First-principles data

Compound & Symmetry & Case & lab value & Functional & Remark & Result \\
\hline
silicon-XII(11-20) surface & - & slab thickness 11.7 Å, H-passivated & - & HSE06 & - & electron affinity χ 3.68 eV \\
CdSiN$_{2}$(11-20) surface & R3m, No. 160 & 7.9 Å thick film & - & PBE & - & calculated VBM–CBM gap 0.48 eV \\
TiNbMo2 & Imm2 & (010) surface, 8.8 Å film & - & PBEsol & - & mean nearest-neighbor separation 2.619 Å; slab thickness d between the centres of the outermost atoms 6.574 Å; minimum atomic pair distance r$_{min}$ 2.580 Å \\
Au$_{4}$CuAgSn$_{6}$ & P3m1, No. 156 & - & - & MACE-MPA-0 (machine-learned potential) & - & E$_{form}$ -0.13 eV per atom \\
InScZnO4 & R3m & neutral F interstitial, 28-atom cell & - & r2SCAN & doubtful: the moment doesn't fit the electron count, so bands are partly filled on this k-mesh & net μ$_{spin}$ per cell 0.556 Bohr magnetons; highest spin moment of any atom 0.060 Bohr magnetons \\
MgZnO$_{2}$ & - & (001)-oriented film, thickness ≈ 9 Å, indexed as {100} in the underlying cubic cell, Cu substituted for the outermost Zn & - & vdW-DF2 & - & E$_{vac}$ − E$_{F}$ 5.11 eV \\
ThIr$_{2}$ & Fd-3m, No. 227 & $\mathrm{La_{Th}}$ defect, substituted fraction x = 1/8 & - & PBEsol & - & density of states N(E) averaged over approximately E$_{F}$ ± 0.4 eV 0.817 states/eV per atom \\
3R-MoSSe & R3m & - & - & PBE+D3(BJ) & - & atomic volume 18.3 A^3/atom \\
PdNi(11-20) surface & R-3m, No. 166 & 4.0 Å thick film & - & PBE & - & net magnetization 0.59 μB per atom \\
tetragonal platinum(II) sulfide(101) surface & - & 9.2 Å thick film & - & PBE0@PBE & - & ionization energy 6.76 eV \\
Cd4SSe2Te & Pm & neutral Te-on-Se antisite (site 2 of 2), under -1% of biaxial strain in the (001) plane (on the ordered crystal's own axes), 32-atom cell & - & HSE06@PBE & - & calculated max. energy gap near E$_{F}$ 1.016 eV; calculated energy gap between occupied and unoccupied states 1.016 eV \\
Ru2Ir & Immm & (100) surface, 9.5 Å film & - & RPBE & doubtful: it includes the strain energy of another functional's geometry & γ$_{surf}$ 2.93 J m⁻² \\
silicon carbide & P-6m2, No. 187 & nanosheet, layer count 2 & bulk SiC (4H, P63mc): band gap = 3.26 eV (below 5 K) & LDA & - & calculated VBM–CBM gap 1.96 eV \\
Ge$_{3}$Si$_{7}$ & Imm2, No. 44 & $\mathrm{Ga_{Si}}$ defect (site 2 of 4), x_Ga = 7.14% & - & PBE & - & unit-cell edge length a 3.947 Å; unit cell dimension b 19.72 Å; c 5.567 Å; ⟨d$_{NN}$⟩ (dopant site, 4-fold coordination) 2.431 Å; relative change in volume per atom 1.083 % \\
fluorite-type platinum dialuminide & Fm-3m, No. 225 & $\mathrm{V_{Pt}}$[0] defect, simulation box of 48 atoms & - & rev-vdW-DF2 & - & density of states N(E) averaged over approximately E$_{F}$ ± 0.4 eV 0.377 states/eV per atom \\
aluminum tantalate(110) surface & C2/m, No. 12 & 7.2 Å thick film & - & PBE & - & mean nearest-neighbor separation 1.802 Å; slab thickness d between the centres of the outermost atoms 6.429 Å; minimum atomic pair distance r$_{min}$ 1.736 Å \\
Hf$_{3}$ZrO$_{8}$ & P-4m2, No. 115 & $\mathrm{Ta_{Zr}}$ defect, substituted fraction x = 1/4 & - & PBE & - & unit-cell edge length a 3.596 Å; c 10.46 Å; ⟨d$_{NN}$⟩ (dopant site, 4-fold coordination) 2.005 Å; relative change in volume per atom -0.278 % \\
TaPtS$_{3}$Se & Pm, No. 6 & nanosheet, layer count 2 & - & LDA & - & cleaving energy 0.36 J m⁻² \\
Fe$_{2}$CoPd & P4/mmm, No. 123 & - & - & AM05 & - & net magnetization 1.93 μB per atom \\
WSSe & Cm, No. 8 & nanosheet, 1L nanosheet & - & HSE06@PBE & - & ionization energy 5.52 eV \\
HfWO5 & Pm & neutral H interstitial, under -1% of biaxial strain in the (001) plane (on the ordered crystal's own axes), 28-atom cell & - & PBEsol & - & maximum displacement of a host atom from its unrelaxed position 0.296 Å \\
RuIrO$_{4}$ & Cmmm, No. 65 & $\mathrm{V_{O}}$[0] defect (next to 2 Ir and 1 Ru), -1.5% biaxial strain in the (100) plane ({110} in the parent tetragonal cell), 24-atom supercell & - & PBEsol & - & density of states N(E) averaged over approximately E$_{F}$ ± 0.4 eV 0.526 states/eV per atom \\
rhombohedral germanium telluride(11-20) surface & - & 4.2 Å thick film & - & PBE & - & ionization energy 4.60 eV \\
HfSn$_{3}$Se$_{2}$S$_{6}$ & C2/m, No. 12 & - & - & r2SCAN+rVV10 & - & atomic volume 23.9 A^3/atom \\